compound, space group, system, functional, remark, mh* (harmonic average over directions) [mₑ]
CsInTi2O6, I-42m, at 4 GPa, DFT (PBE), doubtful, 5.234